First-principles data

formula; symmetry; system; functional; calculated band gap [eV]
CoNiO₂ (cobalt nickel oxide); P2/m; (100) biaxial strain, ε = +0.8%; AM05; 0.00